Computed values

isolated Ru(ads) at step B (triangular microfacet) of Re(0001)
functional: r2SCAN+rVV10
d(Re)_min at the bottom of the step: 2.55 Å
adatom Bader charge at the step's foot: -0.34 e
size of the Hirshfeld local spin moment at the step foot: 0.00 μ_B